Computed values

Task: estimate the GGA-PBEsol result for Si2N2O (Cmc21) (-3.6% biaxial strain in the (010) plane) (remark: without LO-TO splitting).
Answer: top optical phonon 1094 cm⁻¹

Q: What does GGA-PBE give for CoCu (P-6m2)?
A: The density of states within about 0.2 eV of the Fermi level is 0.980 states/eV per atom, the mean Fermi velocity is 3.212 10⁵ m/s, the spin polarisation near the Fermi level is -65.57 % and the largest spin moment on one atom is 1.590 μB.

Q: What does GGA-PBE give for ScAlN2 (P-6m2) (on the lattice of GaAlN2)?
A: The mean electron mass is 0.49 electron masses.

Q: What does GGA-PBEsol give for TiMoCu (F-43m, No. 216)?
A: The volume is 17.2 Å³ per atom.